DFT results

[r2SCAN] Gd11ScAl20O48 in F222: modulus of elasticity in shear = 108 GPa, elastic modulus = 272 GPa
[RPBE] SnZnCu2S4 in I-42m, (001) slab (remark: relaxed again to a volume 8% larger than its try's): E_ads of OH (RPBE) = 1.36 eV, E_ads of OOH (RPBE) = 4.38 eV, E_ads(OH) − E_ads(OOH) (RPBE) = -3.017 eV
[HSE06] PtBa3O4 in P4/mbm: calculated bandgap energy = 1.19 eV
[r2SCAN] chalcopyrite ZnGeSb2 in I-42d, neutral Zn vacancy, Zn-rich: E_f = 1.14 eV